First-principles data

Q: What does DFT (r2SCAN) give for Ti2TaMo2 (R-3m)?
A: The resistivity–mean free path product along the worst axis is 10.6 ×10⁻¹⁶ Ω m² and the spin polarization of the current is 1 %.

Task: estimate the DFT (r2SCAN) result for Ga2MnNb6 (P-62m, hexagonal).
Answer: resistivity–mean free path product along the worst axis 33.2 ×10⁻¹⁶ Ω m² and spin polarization of the current 4 %

Task: estimate the DFT (r2SCAN) result for Al2Rh3Zr (P4/mmm, tetragonal).
Answer: Zr 4d partial density of states at the Fermi level per eV per Zr atom 0.89, Rh 4d partial density of states at the Fermi level per eV per Rh atom 0.32 and Al 3p partial density of states at the Fermi level per eV per Al atom 0.14

Task: estimate the hybrid DFT (HSE06) result for Ba3F2O5Y2 (I4/mmm, tetragonal).
Answer: calculated band-gap energy 5.22 eV

Task: estimate the DFT (r2SCAN) result for Hf4IrRu3 (I4/mmm, tetragonal).
Answer: reflectivity at 450 nm 44 %, reflectivity at 550 nm 45 %, reflectivity at 633 nm 50 % and reflectivity at 650 nm 50 %

Task: estimate the DFT (r2SCAN) result for Ba3ReO5Cl2 (Cmcm).
Answer: largest on-site spin moment (sphere-integrated) 0.34 Bohr magnetons

Q: What does DFT (r2SCAN) give for AsClNbO5Rb (P4/nmm, tetragonal)?
A: The electron effective mass in the ab plane is 2.3 m0.

Q: What does DFT (r2SCAN) give for Cu3InLa4 (Pmm2, orthorhombic)?
A: The cell volume per atom is 26.7 Å^3/atom.

Task: estimate the r2SCAN+rVV10 result for CsI6Ta (C2/c, monoclinic).
Answer: b-axis electron effective mass 1.5 m0, effective mass of electrons at an angle of 10° to the crystallographic c axis 1.8 m0 and effective mass of conduction electrons along a direction inclined 10° to the reciprocal lattice vector a* 2.5 m0

Task: estimate the DFT (r2SCAN) result for AgCrSe2 (P-3m1, trigonal).
Answer: principal EFG component Vzz at the Ag site -2.56 ×10²¹ V/m², Ag quadrupolar asymmetry parameter ηQ 0.00, principal EFG component Vzz at the Cr site 0.98 ×10²¹ V/m², Cr quadrupolar asymmetry parameter ηQ 0.00, magnitude of the Cr quadrupole coupling constant 3.55 MHz and maximum chromium nuclear quadrupole resonance (NQR) frequency 1.77 MHz

Task: estimate the DFT (r2SCAN) result for Ni2PtTi3 (P2/m, monoclinic).
Answer: 46 component of the elastic stiffness tensor in Voigt notation -3.5 GPa

Q: What does r2SCAN+U give for LaCoRuO6 (P312)?
A: The slope of ln(magnetic moment) vs. ln(volume) is 0.00 and the bulk modulus (K) is 148 GPa.

Q: What does DFT (r2SCAN) give for Au2Ca3Zn (P4/mmm, tetragonal)?
A: The mean Bader basin volume V_Bader of Ca is 14.3 Å^3, the mean Bader basin volume V_Bader of Au is 34.0 Å^3 and the mean Bader basin volume V_Bader of Zn is 31.7 Å^3.

Q: What does DFT (r2SCAN) give for Bi2P4O13 (C2/c)?
A: The 44 component of the elastic stiffness tensor in Voigt notation is 32.5 GPa, the 55 component of the elastic stiffness tensor in Voigt notation is 33.1 GPa, the 66 component of the elastic stiffness tensor in Voigt notation is 27.1 GPa, the 15 component of the elastic stiffness tensor in Voigt notation is 3.4 GPa, the 25 component of the elastic stiffness tensor in Voigt notation is -14.3 GPa and the 35 component of the elastic stiffness tensor in Voigt notation is -23.1 GPa.

Task: estimate the DFT (r2SCAN) result for CoFe6Rh (P4/mmm, tetragonal).
Answer: shear modulus 92.0 GPa, E 239 GPa, ν 0.30, calculated density 8.57 g/cm³, bulk modulus (K) 200 GPa and A^U 0.35

Task: estimate the r2SCAN+U result for BaCo4O7Y (Cmc2_1, orthorhombic).
Answer: dE_g/dP -13.7 meV/GPa, calculated volume deformation potential of the band gap aV 1.70 eV, calculated direct band gap deformation potential ∂Eg,dir/∂ln V 1.74 eV, slope of ln(magnetic moment) vs. ln(volume) 0.20 and bulk modulus (K) 125 GPa

Task: estimate the DFT (r2SCAN) result for Ac2CuGaO6 (P4/mmm, tetragonal).
Answer: electron effective mass 1.30 m0

Q: What does r2SCAN+rVV10 give for Ba3Ni2Sr (C2/m, monoclinic)?
A: The saturation magnetisation μ_0M_s is 0.001 T and the Fermi-level spin polarization is -2 %.

Task: estimate the DFT (r2SCAN) result for Rh3Zn2Ga (Cmmm).
Answer: occupation n_4p per Ga atom 2.3 and centre of gravity of the occupied Ga 4p states with respect to the Fermi energy -3.97 eV

Q: What does r2SCAN+rVV10 give for TlGaSnSe3 (Cmcm)?
A: The ratio of absorption cross-section to particle volume for a small sphere suspended in water at wavelengths of 400 to 700 nm is 7.3 μm²/μm³ and the ratio of absorption cross-section to particle volume for a small sphere suspended in water at wavelengths of 700 to 1350 nm is 2.3 μm²/μm³.

Q: What does r2SCAN+rVV10 give for CaInSb (Cmcm)?
A: The principal EFG component Vzz at the Ca site is 0.67 ×10²¹ V/m², the Ca quadrupolar asymmetry parameter ηQ is 0.41, the magnitude of the Ca quadrupole coupling constant is 0.659 MHz, the maximum calcium nuclear quadrupole resonance (NQR) frequency is 0.139 MHz, the principal EFG component Vzz at the In site is 14.4 ×10²¹ V/m² and the In quadrupolar asymmetry parameter ηQ is 0.84.

Q: What does DFT (r2SCAN) give for InNi4U (F-43m, cubic)?
A: The calculated density is 11.4 g/cm³.

Task: estimate the DFT (r2SCAN) result for Ca4CuPt2 (R-3m, rhombohedral).
Answer: energy width ΔE of the hyperbolic window 0.00 eV and average interband contribution to Im(ε) in the 800–2500 nm range 33

Q: What does r2SCAN+rVV10 shifted to the HSE06 gap give for Rb2AuNbS4 (Fddd)?
A: The a-axis refractive index at 589 nm is 2.59, the index of refraction along b at a wavelength of 589 nm is 2.47 and the real part of the refractive index for E ∥ c at 589 nm is 2.42.

Q: What does r2SCAN+rVV10 give for Ag3Se4Si (Pmn2_1, orthorhombic)?
A: The N(EF) is 0.58 per eV per atom.

Task: estimate the DFT (r2SCAN) result for F5Fr2Tl3 (C2/m, monoclinic).
Answer: electron effective mass 0.63 m0

Q: What does r2SCAN+U give for MoO5P (Pnma, orthorhombic)?
A: The net spin moment is 0.00 μB per atom.

Task: estimate the r2SCAN+rVV10 shifted to the HSE06 gap result for Cd2Cs2S2Se (C2/m, monoclinic).
Answer: n (λ = 589 nm, E at 27° to c) 2.21, index of refraction along b at a wavelength of 589 nm 2.31 and n (λ = 589 nm, E at 10° to a) 2.42

Task: estimate the r2SCAN+U result for tetragonal FeMoO6Sr2 (I4/m, tetragonal).
Answer: principal EFG component Vzz at the Mo site 6.60 ×10²¹ V/m², Mo quadrupolar asymmetry parameter ηQ 0.00, magnitude of the Mo quadrupole coupling constant 3.51 MHz and maximum molybdenum nuclear quadrupole resonance (NQR) frequency 1.05 MHz

Q: What does DFT (r2SCAN) give for Li3Pb2S6U (C2/m, monoclinic)?
A: The electron effective mass is 17.00 m0.

Task: estimate the DFT (r2SCAN) result for the 99Ru Mössbauer spectrum of MgNbO6Ru (P4_2nm, tetragonal).
Answer: Ru Mössbauer isomer shift with respect to ruthenium metal 0.06 mm/s, electric quadrupole interaction parameter eQV_zz for ruthenium 0.12 mm/s, principal EFG component Vzz at the Ru site 1.53 ×10²¹ V/m² and Ru quadrupolar asymmetry parameter ηQ 0.76

Q: What does DFT (r2SCAN) give for Li4Na3Sn2 (P-3m1, trigonal)?
A: The shortest Na–Li bond length is 2.76 Å and the shortest Li–Sn bond length is 2.90 Å.